* zinc oxide, slab cut parallel to the (10-10) plane, slab thickness of about 14 Å: PBE conduction band minimum below the vacuum level 4.95 eV
* MoTiS4 (P-6m2, #187), As(S) (next to 3 Mo), 1 out of 16: PET-OMat-S (machine-learned potential) (remark: doubtful: it includes the strain energy of another functional's geometry) ΔE_sub 1.56 eV
* SnPbSTe(11-20) (R3m, #160), 8.6 Å thick film: r2SCAN conduction band minimum below the vacuum level 3.58 eV
* NbP (I41md), (110) surface, 4.7 Å film: rev-vdW-DF2 (remark: doubtful: it includes the strain energy of another functional's geometry) surface formation energy 2.26 J/m2
* Ni2HfSi2 (I4/mmm, #139): PBE DOS near E_F (about ±0.4 eV) 0.523 states/eV per atom
* WNbO4(0 1 0) (Cmmm, #65), 3.6 Å thick film: PBE surface formation energy 1.23 J/m2
* GaNi2CeAs (I4mm, #107): PBEsol lattice parameter a 4.067 Å, unit-cell parameter c 9.697 Å
* Zn2SSe (P3m1), (11-20) surface, 7.9 Å film: GLLB-SC computed minimum vertical band gap 3.978 eV